Simulation summary

Q: What does LAK give for a nanosheet of argentous fluoride (AgF)?
A: The E_form is -1.3 eV/atom.